DFT results

LiSr2Ge2 in P4/mbm, no. 127; r²SCAN; bulk modulus 34 GPa
(100) Ti4C3N surface in Pm-3m, no. 221; r²SCAN (remark: on the Ti2CN side of (100), N next to Ti, H to C); energy of NH3's fragments side by side in r2SCAN 0.08 eV
(201) SrAg2Ga surface in Pnma, no. 62; r²SCAN; surface energy 0.8 J/m2
Sc2In4O9 in P-3c1; GGA-PBEsol; bulk modulus 173 GPa
W (tungsten), (310) facet; r²SCAN; work function 4.1 eV; vs lab value: work function 4.5 eV ((310) face, cold field emitter)
AuBi in P63/mmc, no. 194; HSE06 with spin-orbit coupling; narrowing of HSE06's band gap by spin-orbit coupling 0.00 eV
Ca7Au(O2)8 in P1, no. 1; GGA-PBEsol; volume 12 Å³/atom
Ca8La8Mn7Fe8GeO48 in P1, no. 1; r²SCAN+U; density 5.69 g/cm³; energy above competing phases 6 meV/atom
AgGa16Sn7O32 in Cm, no. 8; r²SCAN; bulk modulus 57 GPa
Pd2In in Pnma, no. 62; GGA-PBEsol; shear modulus 42 GPa; Young's modulus 115 GPa
NiIn7Si4F24 in P-42m, no. 111; PBE0 (remark: the magnetic order is undecided); largest atomic moment 0.98 μB; magnetisation 0.02 T; lead of parallel spins over the best other order 0.0 meV per magnetic atom
Zr4CoCu in P4/mcc; r²SCAN; density 7.21 g/cm³; energy above competing phases 29 meV/atom; cohesive energy 5.37 eV/atom; states at Fermi level 0.96 per eV per atom
Ti2Ge in P-62m, no. 189; GGA-PBEsol; volume 16 Å³/atom
(010) ZnBe2Se3 surface in Cc, no. 9; r²SCAN; surface energy 0.5 J/m2
ordered AgGa0.5Al0.5S2 in I-4, no. 82; an optimally tuned hybrid with spin-orbit coupling; calculated band gap 3.2 eV
HfSnS3 in Pnma, no. 62, start: r²SCAN; GW (G₀W₀@r²SCAN); calculated band gap 1.7 eV
MgZn26S27 in F-43m, no. 216; r²SCANh; volume 20 Å³/atom
ZnAlSbTe in R3m, no. 160; r²SCAN+rVV10; volume 29 Å³/atom
BaSr2Br6 in P-31m, no. 162; r²SCAN+rVV10; formation energy -2.4 eV/atom
ZnBe3O4 in I-42m, no. 121; the RPA on the bulk modulus (on r²SCAN's orbitals); bulk modulus by the RPA 197 GPa
Ca8YIn15O32 in R-3m, no. 166; r²SCANh; formation energy -2.3 eV/atom
Mg2HgTe3 in Cc, no. 9; evGW0; calculated band gap 2.6 eV
Cu2HgSiS4 in Pmn21; HSE; net magnetic moment 0.0 μB/atom
Y3Au in Pnma, no. 62; r²SCAN; net magnetic moment 0.1 μB/atom